## La2Pt3AuAl4 (space group P-4m2)
r2SCAN results
imaginary part of the interband dielectric function at 3 eV: 5.9
imaginary part of the interband dielectric function at 5 eV: 7.8

## BiAuZr6 (space group Pm-3, No. 200)
r2SCAN results
ħω_p (intraband, unscreened): 3.15 eV
energy of the lowest-lying plasmon: 16.08 eV
plasmonic figure of merit −ε′/ε″ at 633 nm: 0.76
total solar absorptance of an opaque surface: 34 %
visible light transmission (VLT) through a 10 nm film: 25 %
mean imaginary part of the interband dielectric function from 800 to 2500 nm: 59

## Ni2Rh (space group Cmcm)
r2SCAN results
formation energy from the elements: 0.01 eV/atom

## SnGa3Ir4Sr2 (space group P-4m2, No. 115)
r2SCAN results
density of electronic states at ε_F: 0.40 per eV per atom